First-principles data

1. BaAlF5 [Pnma], element: Al: r2SCAN field gradient Vzz at Al 2.49 10²¹ V/m², asymmetry η of the gradient at Al 0.20, quadrupole coupling of ²⁷Al 8.83 MHz, frequency of ²⁷Al's highest NQR line 2.63 MHz